r²SCAN with HSE06 band edges + a hydrogenic model with r²SCAN's band mass predicts that Li_i in hawleyite (CdS) (remark: a lower state may be missing) has a transition level above valence band (+1/0) of 2.08 eV and a transition level below conduction band (+1/0) of 0.03 eV. Measurements on CdS (P63mc) find a defect level below the conduction band of 28.6 meV (for Li, donor, interstitial) and a defect level below the conduction band of 28 meV (for Li, donor, interstitial). r²SCAN on r²SCAN+rVV10 geometries predicts that a C atom (in CF; bonded to F, and to 4 W of the surface) of reacted CF2 (split into CF (on W) and F (on W)) on W(110) (clean surface) (coverage 0.88 per nm²) (remark: other products may be lower) has a Bader charge of C (ground state) of -0.40 e, a Bader charge of C (with the core hole, counting its charge) of -0.73 e and an adsorbate's gain of Bader electrons with the core hole (which overstates the charge transfer) of 1.07. HSE06 ΔSCF on r²SCAN+rVV10 geometries predicts that a B atom (bonded to 3 Cl, and to O of the surface) of intact adsorbed BCl3 on a-Si2N2O carrying 1.7 NH2, 3.4 OH and 3.4 NH groups per square nanometre (coverage 0.85 per nm²) (remark: not checked against measurements; one small patch, and a learned potential made the glass; the surface is metastable, as it has a lower form; a bond of the surface opens) has a core-level B 1s binding-energy shift (relative to B bonded to 3 Cl in gaseous BCl3) of -2.88 eV. ωB97M-V/SMD//B3LYP-D4 predicts that the aqueous-phase reaction of H3PO4 with Zr(OH)(OSiH3)3 to form Zr(OH)(OSiH3)2(OP(O)(OH)2) and SiH3(OH) (undissociated molecules at 1 mol/L in pure water, no explicit solvent) (remark: checked against only a few measurements) has a Gibbs energy of reaction at 25 °C of -2.3 kJ/mol and an electronic energy of reaction of -17.5 kJ/mol. PBEsol ΔSCF on r²SCAN+rVV10 geometries gives an N atom (in a molecule with no bond to the surface; bonded to H and 2 Si) of intact adsorbed SiMe3(NHSiMe3) on clean (100)-oriented MgO surface (coverage 0.71 per nm²) (remark: not checked against measurements) a core-level N 1s binding-energy shift (relative to N bonded to H and 2 Si in gaseous SiMe3(NHSiMe3)) of -0.46 eV. HSE06 ΔSCF on r²SCAN+rVV10 geometries predicts that a Hf atom (bonded to 4 O, and to O of the surface) of intact adsorbed Hf(OEt)4 on amorphous SiO2 with 4.1 Si-CH3 per nm² (coverage 0.34 per nm²) (remark: its lab check passed, but had no case like this; one small patch, and a learned potential made the glass; its calibration, in a metal, may not carry over; less sure for a transition metal in a compound) has a core-level Hf 4f7/2 binding energy (from the vacuum level of the adsorbate-free surface, calibrated to one measured line) of 20.64 eV. HSE gives a single Ti-for-Mo substitution in a freestanding 2H-MoS2 monolayer strained in plane to εxx = εyy = +4% (remark: not checked against measurements) a formation energy when neutral (from hcp Ti and bcc Mo) of -0.72 eV. r²SCAN + T-matrix gives Ir on Ge's site in diamond-cubic Ge (Fd-3m) (charge -1) (remark: not checked against measurements; rough, as its electronic state depends on the k-points) a lowest resonant phonon-scattering frequency (sharp or broad, from the scattering phase shifts) of 0.94 THz. LAK with a full core hole on r²SCAN geometries predicts that the mean spectrum of 64 random O atoms in non-crystalline In–Ga–Zn oxide with [In]:[Ga]:[Zn] = 1:1:2 (defect-free, 1 eV broadening, energy scale calibrated to ZnO's measured peak) (remark: not checked against measurements; a learned potential made the glass) has a peak cross-section of the O K-edge absorption (the only peak) of 0.92 Mb. r²SCAN ΔSCF on r²SCAN+rVV10 geometries gives an O atom (in C3CoO3; bonded to C) of reacted Co(CO)3(NO) (split into C3CoO3 (on Si and Ti), N (on Si and Ti) and O (on Si and Ti)) on bare C54-phase TiSi2(001) (coverage 0.64 per nm²) (remark: not checked against measurements; the thin slab distorts; the surface is metastable, as it has a lower form; other products may be lower) a core-level O 1s binding-energy shift (relative to O bonded to C in gaseous Co(CO)3(NO), after adding the adsorbate-free surface's work function) of -3.70 eV, an initial-state part of the O 1s shift (relative to O bonded to C in gaseous Co(CO)3(NO), after adding the adsorbate-free surface's work function) of -0.99 eV and a final-state (screening) part of the O 1s shift (relative to O bonded to C in gaseous Co(CO)3(NO), after adding the adsorbate-free surface's work function) of -2.71 eV. ωB97X-D3(BJ) gives the transition state of the gas-phase protolysis SiH(N(CH3)2)(NH2)2 + NH3 → Si(N(CH3)2)(NH2)3 + H2 (singlet path) a magnitude of the imaginary frequency of 1293 cm-1, a Si-H distance (additional bond between the two reactants) of 1.93 Å, a Si-H Mayer bond order (additional bond between the two reactants) of 0.18 and a total Hirshfeld charge on the first reactant's atoms of -0.17 e. HSE gives the O_C defect near the polar-face SiO2/4H-SiC interface (6.2 Å into the 4H-SiC from interface 2, the C face, (000-1), of 4H-SiC against SiO2, at a site bonded to 4 Si) (remark: one site in one model) a net spin moment (charge state 0) of 0.00 μB, a length of the O atom's shortest bond, to Si (charge state 0) of 1.662 Å and an intrinsic atomic orbital (IAO) charge of the O atom (charge state 0) of -0.89 e. DD-RSH-CAM predicts that Ge_P in ordered In0.25Al0.75P (P-43m, #215) (an ordered alloy) (remark: this method missed its lab check) has a transition level above valence band (+1/0) of 0.39 eV, a transition level below conduction band (+1/0) of 2.16 eV, a transition level above valence band (0/-1) of 0.89 eV and a transition level below conduction band (0/-1) of 1.66 eV. HSE gives Ag_Al in corundum (Al2O3) (charge +1, spin 1/2, about C1 symmetry) a net spin on all the Ag atoms of 0.34 electrons, a net spin on all the Al atoms of -0.01 electrons and a net spin on all the O atoms of 0.67 electrons. harmonic transition-state theory on rev-vdW-DF2 gives the reaction Ni(tmeda)Cl2* → Ni(CH3N(CH2)CH2CH2N(CH3)CH3)Cl2* + H* on Al/Ni-terminated NiAl(110) precovered with 21.9 Ni per nm² (1.64 nm² cell, tmeda: tetramethylethylenediamine) (remark: this method missed its lab check on clean surfaces' barriers; the program warned about an electronic state; may be too fast, as any rise to the separated fragments isn't counted) a log10 of the reaction probability per collision from the gas (300 °C) of 0.0. rev-vdW-DF2//r²SCAN+rVV10 predicts that the etch step HF(g) → F (on 1 W) + H (on 1 N) (HF splitting its H-F bond, starting over W and N) on bare tetragonal W2N(001), of the β-Mo2N type (1.46 nm² cell) (remark: not checked against measurements; its electronic state is in doubt; the surface is metastable, as it has a lower form) has an activation barrier (from the adsorbed state) of 0.22 eV, a transition-state energy (relative to the separated reactants) of -0.24 eV and a reverse barrier of 1.31 eV. PBE0-D3(BJ)/SMD//B3LYP-D4 gives Ge–Ge bond scission by HF2⁻ in water for the germanium model cluster Ge(GeH3)(OH)2–GeH3 (no further explicit waters, etchant at 1 mol/L, associative path) (remark: this method missed its lab check; with so few waters the barrier may be far off; ωB97M-V's barriers for Ge and SiGe are far above those from measured etch rates) a Gibbs energy barrier at 25 °C (largest rise from the reactants or any minimum reached first) of 103.3 kJ/mol and a log10 of the Eyring rate per bond in s⁻¹ (25 °C, 1 mol/L of etchant) of -5.3. r²SCAN+rVV10 on rescaled rev-vdW-DF2 geometries predicts that the Al/Co-terminated (110) face of CoAl with one zirconium atom substituted at a top-layer aluminum site (remark: the same calculation in rev-vdW-DF2 missed its lab check on pure metals; the slab may have a lower magnetic state) has a substitution energy (Zr taken from solid Zr, Al returned to solid Al) of -0.07 eV and a segregation energy (from the like site 4.1 Å deep, negative if this site is favored) of -1.29 eV. rev-vdW-DF2 on r²SCAN+rVV10 geometries gives the reaction Ge-Se + HCl → Ge-Cl + H-Se of one molecule with one Ge-Se bond in a-GeSe (at one 2.4 Å bond picked as typical, with the attacked Ge bonded to 4 Se, and the leaving Se to 2 Ge at an angle of 98° to the bond) (remark: barely checked against measurements; a learned potential made the glass; probably about 0.2 eV too low, to judge by coupled cluster on molecules; the highest of 2 saddles; a higher saddle may lie on the way) a transition-state energy (relative to the free gas and the empty glass) of 0.79 eV and an activation barrier (from the molecule's lowest state beside the bond) of 0.59 eV. r²SCAN ΔSCF on r²SCAN+rVV10 geometries gives a Cl atom (bonded to Si; accepting an H bond from N; one of 2 alike) of intact adsorbed SiH2Cl2 on NH2/H-terminated AlN(10-10) (one NH2 on each top-layer Al, one H on each top-layer N) (coverage 1.08 per nm²) (remark: its lab check passed, but had no case like this; partly dissociated, with a bond stretched by over 18%) a core-level Cl 2p3/2 binding energy (from the vacuum level of the adsorbate-free surface, calibrated to one measured line) of 201.69 eV. HSE predicts that a Zr_Y-Zr_Y pair in cubic O3Y2 (Ia-3, #206) (in its lowest form at each charge) (remark: the pair may not be bound; not checked against measurements) has a change in formation energy at a hydrostatic volume change of -1.5% (charge +2, Fermi level at the valence band top) of -195 meV, a change in formation energy at a hydrostatic volume change of +1.5% (charge +2, Fermi level at the valence band top) of 189 meV, a change in formation energy at -2% biaxial strain in the (001) plane in the most favourable orientation (charge +2, Fermi level at the valence band top) of -203 meV, a change in formation energy at +2% biaxial strain in the (001) plane in the most favourable orientation (charge +2, Fermi level at the valence band top) of 364 meV, a change in formation energy at -1% strain under uniaxial stress along [110] in the most favourable orientation (charge +2, Fermi level at the valence band top) of -55 meV and a change in formation energy at +1% strain under uniaxial stress along [110] in the most favourable orientation (charge +2, Fermi level at the valence band top) of 52 meV. rev-vdW-DF2 + harmonic transition-state theory predicts that out-diffusion of boron at the (100) face of rhodium (1.7 B atoms/nm², from its most stable site up to 2.15 Å deep to that on the surface) (remark: not checked against measurements) has a log10 of the rate constant in s⁻¹ (200 °C) of 11.3, a log10 of the rate constant in s⁻¹ (300 °C) of 11.7 and a log10 of the rate constant in s⁻¹ (400 °C) of 12.0. RPBE//r²SCAN+rVV10 predicts that the reaction O-H* + Ta(NMe2)5 → O-Ta(NMe2)4* + HNMe2 (first ligand exchange) on hydroxylated monoclinic ZrO2(-111) surface bearing 4.5 bridging OH per nm² (1.33 nm² cell) (remark: r2SCAN+rVV10 missed its lab check on barriers; the path ends above the lowest product, and the step's own rise may be far lower) has an overall barrier (largest rise from any state to a later one, desorption included) of 1.38 eV. r²SCAN predicts that an O-vacancy–2H complex near the interface of a HfO2 overlayer on Ge(001) (0.4 Å into the amorphous HfO2 from interface 1, the upper (001) face of Ge against HfO2) (remark: one site in one model; the passivant doesn't stay bonded at the defect; not checked against measurements) has a passivation reaction energy (negative if exothermic) exchanging atoms with H2 molecules (Fermi level at mid-gap of Ge) of -1.35 eV. HSE06 on r²SCAN geometries predicts that an In atom (bonded to 5 O; 2.45 Å from the defect) at interstitial H (charge -1; as a hydroxyl; nearest metals In at 2.4 Å, In at 2.5 Å, Zn at 2.6 Å, Zn at 2.8 Å and In at 3.0 Å) in non-crystalline In-Zn oxide of metal composition In:Zn = 1:3 (remark: such values missed their lab check, which had only other elements; a learned potential made the glass; it may ionize in a larger cell; metals trap two of the electrons, and in HSE06 such forms are almost never as stable as charge +1) has a quadrupole coupling C_Q of ¹¹⁵In of -173 MHz. TASK on r²SCAN+rVV10 geometries predicts that tetragonal (P4mm) PbZr0.5Ti0.5O3(001) sandwiched between short-circuited Ag(001) electrodes (16 cation planes thick, ending in (Zr,Ti)O2 below and PbO above, ordered alloy, fcc Ag strained to fit the film, single domain, polarized away from the top interface) (remark: the same calculation in HSE06 missed its lab check; an interface reacted) has an electron barrier (interface that the polarization points away from) of 1.71 eV, an electron barrier (interface that the polarization points toward) of 0.42 eV, a hole barrier (interface that the polarization points away from) of 1.70 eV and a hole barrier (interface that the polarization points toward) of 2.99 eV. rev-vdW-DF2 gives the band of the antisymmetric Hf-O stretch of O bonded to three Hf and Si (mixed with the skeletal bend at Si bonded to three Cl and two O; one mode per cell) at the reacting site after the step O-H* + SiCl4 → O-SiCl3* + HCl on hydroxylated (-111) surface of monoclinic HfO2 with 2.3 terminal OH/nm² and 2.3 bridging OH/nm² (1.3 nm² cell) (remark: such values missed their lab check in r2SCAN+rVV10; the product may have lower forms; less sure, as it couples to atoms that were held) a harmonic wavenumber of 510 cm-1. optB88-vdW on rev-vdW-DF2 geometries gives an ordered monolayer of the carboxylic acid C5H10O2 (R-COOH → RCOO* + H*, R = butyl, H* on a surface anion) on clean hexagonal La2O3(0001) (remark: this kind of calculation missed its lab check; at one density or more, includes a rearrangement of the surface) a packing density with the lowest energy per molecule (out of 2.99, 3.74 and 4.99) of 3.74 molecules/nm². r²SCAN gives a Ga atom (with a share of the trapped electrons; neighbours O at 1.90, 1.91 and 1.95 Å; nearest metal Ga at 2.50 Å; 1.36 Å from the defect) at an O vacancy (charge 0; the missing O was bonded to 3 Ga; nearest metals Ga at 1.4 Å, Ga at 1.8 Å, Ga at 2.2 Å, Ga at 3.4 Å and Ga at 3.4 Å) in non-crystalline In-Ga oxide of metal composition In:Ga = 1:5 (remark: such values missed their lab check; a learned potential made the glass) a quadrupole coupling C_Q of ⁷¹Ga of -22.8 MHz and a field-gradient asymmetry η of 0.70. HSE06 at r²SCAN's lattice predicts that P_S in zinc-blende SZn (charge -1, Td symmetry) has a mean distance from P to 4 Zn neighbours (for the defect's P, 64-site cell, one k-point) of 2.268 Å. HSE06 on r²SCAN+rVV10 geometries gives Ce-substituted Pca2₁ ZrO2, 12.5% of cation sites (clamped to the polar phase's (001) plane at +2% biaxial strain, in its own lowest orientation, one quasi-random Zr28Ce4O64 cell) (remark: not checked against measurements) an energy relative to the polar Pca21 film of -13.1 meV per formula unit. r²SCAN ΔSCF on HSE06 geometries gives an In atom (bonded to 4 O at 2.02 to 2.14 Å and 1 F at 2.10 Å; bonded to the added F; 2.7 Å into the amorphous InGaZn4O7 from the interface) at an O vacancy with added F (charge +1; 1.0 Å into the amorphous InGaZn4O7 from the interface) in a stack of all-amorphous Al2O3-on-InGaZn4O7 stack (remark: atoms' shifts narrowly missed their lab check; one small model of the interface; includes a wider rearrangement of the stack) a core-level In 3d binding-energy shift (relative to the same atom without the defect) of 0.37 eV.